First-principles data

Calculations on Pd3NiGeSi3 in Pm, no. 6 with DFT (PBEsol) yield a mean Ni–neighbor distance (10 nearest neighbors) of 2.570 Å and a mean Pd–neighbor distance (10 nearest neighbors) of 2.647 Å.